Calculated properties

We ran r²SCAN molecular dynamics on the recoil ejection of Cl from the surface of initially bare amorphous InGaZnO₄ surface modified by 1.7 added HCl per nm² (Cl atom 0.61 Å below the topmost atom, with 1 Cl-Ga bond to the surface, recoil along the outward surface normal, 1.16 nm² cell, 0 K) (remark: not checked against measurements; a learned potential made the glass) and found that its critical recoil energy is 5.09 eV and its threshold recoil energy / frozen-atom removal energy is 1.17.
We ran CCSD(T)//ωB97X-D3(BJ) on the gas-phase abstraction Al(CH3CH(CH3)O)(CH3)2 + CF3 → Al(CH3CH(CH3)O)(CH2)(CH3) + CHF3 and found that its 298 K reaction enthalpy is -35.0 kJ mol⁻¹.